First-principles data

PBEsol+D3 run on quartz (SiO2) (P3121) finished: energy relative to the P41212 structure = -22.05 meV/atom